Within revPBE, In3Ga2P5 (Imm2) is found to have a computed E_gap of 0.80 eV.
Within SCAN, Mo2CSi (P-6m2, #187) is found to have a computed E_gap of 0.00 eV.